DFT results

With GGA-PBEsol, we obtain for the (110) surface plane of ScNi2Zn (P4/mmm, No. 123) (4.4 Å film) (remark: doubtful) a density of states within about 0.2 eV of the Fermi energy of 0.541 states/eV per atom.
Calculations on a (001) thin film of Pd2Au4In3 (about 8 Å thick (on the ordered crystal's own axes), with Ga for the outermost In) with GGA-PBEsol yield a density of states within about 0.2 eV of the Fermi energy of 0.329 states/eV per atom.
Calculations on NbNi4 (Imma, No. 74) with r²SCAN+rVV10 yield a density of states within about 0.2 eV of the Fermi energy of 0.502 states/eV per atom.
With HISS, we obtain for TmZnSn2 (P4/nmm) a density of states within about 0.2 eV of the Fermi energy of 0.352 states/eV per atom, a spin polarisation of the electronic states near the Fermi level of -3.49 % and a maximum site-projected spin moment of 1.067 μB.
Calculations on Pd4Cu3Al2 (P-3m1) with r²SCAN+SOC yield a density of states within about 0.2 eV of the Fermi energy of 0.199 states/eV per atom.
Calculations on a sheet of CuAs2Se (P3m1) (1 layer) with MGGAC yield a density of states within about 0.2 eV of the Fermi energy of 0.463 states/eV per atom.
With HSE06+D3(BJ), we obtain for an atomically thin sheet of TaSn3S6Se2 (Pm, No. 6) (1 layer) a density of states within about 0.2 eV of the Fermi energy of 0.120 states/eV per atom.
With HSE06 hybrid DFT, we obtain for the (100) surface of SrMgIn3 (I-4m2) (4.7 Å film) (remark: doubtful) a density of states within about 0.2 eV of the Fermi energy of 0.298 states/eV per atom.